| crystal | system | functional | remark | mean energy of the second-lowest Ti d level in the conduction band (above the valence band edge) [eV] | bottom of the second-lowest Ti d level in the conduction band (above the valence band edge) [eV] | top of the second-lowest Ti d level in the conduction band (above the valence band edge) [eV] | filling of the second-lowest Ti d level in the conduction band [%] | share on Ti of the second-lowest Ti d level in the conduction band [%] |
|---|---|---|---|---|---|---|---|---|
| bulk SnO$_{2}$ (P42/mnm) in which Ti substitutes for 6.25 mol% of the Sn (dopant density 1.7×10²¹ cm⁻³) | without spin-orbit coupling, periodic arrangement of neutral dopant atoms, undoped bulk r2SCAN cell dimensions | TASK on r2SCAN geometries | not checked against measurements | 3.81 | 3.74 | 3.88 | 0.0 | 83 |
| SnO2 (P42/mnm) with Ti on 3.12% of the Sn sites (8.6×10²⁰ cm⁻³) | periodic array of neutral dopants, at the undoped r2SCAN lattice, no spin-orbit coupling | TASK on r2SCAN geometries | not checked against measurements | 3.84 | 3.80 | 3.87 | 0.0 | 87 |
| InGaZnO$_{4}$ (space group R3m) with 6.25% Ti substitution on the Zn sublattice (7.7×10²⁰ cm⁻³) | Ga and Zn on separate crystal planes, periodically arranged neutral dopants, cell fixed to the undoped r2SCAN one, spin-orbit interaction omitted | DFT (r2SCAN) | not checked against measurements | 3.56 | 3.53 | 3.59 | 0.0 | 75 |
| bulk SnO$_{2}$ (P42/mnm) in which Ti substitutes for 4.17 mol% of the Sn (dopant density 1.1×10²¹ cm⁻³) | without spin-orbit coupling, periodic arrangement of neutral dopant atoms, undoped bulk r2SCAN cell dimensions | HSE06 on r2SCAN geometries | not checked against measurements | 4.78 | 4.66 | 4.87 | 0.0 | 82 |